gaseous SnF4(PH3), name: tetrafluoro(phosphine)tin / ωB97M-V//ωB97X-D3(BJ) / Sn 5s weight in the excess-electron MO of the fragmented anion: 43 % / F 2p weight in the excess-electron MO of the fragmented anion: 33 % / Sn 5p weight in the excess-electron MO of the fragmented anion: 18 % / portion of the attached electron's MO in the fragmented anion not spanned by the occupied free-atom shells: 5 % / root-mean-square radius of the orbital occupied by the excess electron in the dissociated anion: 1.8 Å